Simulation summary

transition-state theory on optB88-vdW//r2SCAN+rVV10 run on clean Ru(0001), reaction Ta(NMe2)5 → Ta(NMe2)4* + NMe2* (Ta(NMe2)5 = pentakis(dimethylamido)tantalum) at a full inhibitor layer of acetylacetone (enol) (bound by Hacac → C5H7O2* + ½ H2; 2.5 per nm²), less one molecule per cell,, 1.57 nm² periodic slab, gas held at 10 Pa (remark: not checked against measurements; a product has no bond to the surface, and might desorb; with estimated vibrations) finished: log10 of the net rate per site in s⁻¹ at 150 °C, for this reaction in the absence of competing ones = -22.2, log10 of the net rate per site in s⁻¹ at 250 °C, for this reaction in the absence of competing ones = -19.3, log10 of the net rate per site in s⁻¹ at 350 °C, for this reaction in the absence of competing ones = -17.6